DFT results

crystal	system	functional	remark	result
clean Ru(0001)	surface Ru atom (bonded to 2 H and 9 Ru; level with the adsorbate-free surface's top heavy atom) beside reacted SiH3(NEt2) (split into C4H10NSi (on Ru) and 3 × H (on Ru)), θ = 0.99 nm⁻²	r2SCAN ΔSCF on r2SCAN+rVV10 geometries	its lab check passed, but had no case like this; other products may be lower	Ru 3d5/2 BE (vs. E<sub>F</sub>, one-point calibration to experiment) 279.71 eV; ruthenium 3d5/2 core-electron binding energy shift (ΔCEBE) from the same level in the substrate -0.28 eV; initial-state contribution to the Ru 3d5/2 core-level shift relative to the substrate peak -0.22 eV; final-state term of ΔE<sub>B</sub>(Ru 3d5/2) relative to the substrate peak -0.06 eV
bare, unpassivated (110) RuAl	surface Ru atom (bonded to 6 Al and 4 Ru, and to Br of the adsorbate; 0.1 Å above the adsorbate-free surface's top heavy atom; one of 4 alike) beside intact adsorbed TiBr4, θ = 1.00 nm⁻²	r2SCAN ΔSCF on r2SCAN+rVV10 geometries	its lab check passed, but had no case like this; partly dissociated, with a bond stretched by over 18%; its calibration, in a metal, may not carry over; at best metastable, as a reacted form is lower	Ru 3d5/2 BE (vs. E<sub>F</sub>, one-point calibration to experiment) 278.63 eV
clean Cu(111)	Ru atom (in O3Ru; bonded to 3 O, and to 2 Cu of the surface) of the adsorbed product of the step RuO4 → RuO3* + O*, θ = 1.14 nm⁻²	PBEsol ΔSCF on r2SCAN+rVV10 geometries	its lab check passed, but had no case like this; its calibration, in a metal, may not carry over; the product may have lower forms; less sure for a transition metal in a compound	Ru 3d5/2 BE (vs. E<sub>F</sub>, one-point calibration to experiment) 281.12 eV
clean Rh(111)	Ru atom (in C5H5Ru; bonded to 5 C, and to 3 Rh of the surface) of the adsorbed product of the step RuCp2 → Ru(C5H5)* + C5H5*, θ = 1.01 nm⁻²	PBEsol ΔSCF on r2SCAN+rVV10 geometries	its lab check passed, but had no case like this; its calibration, in a metal, may not carry over; the product may have lower forms; less sure for a transition metal in a compound	Ru 3d5/2 BE (vs. E<sub>F</sub>, one-point calibration to experiment) 279.67 eV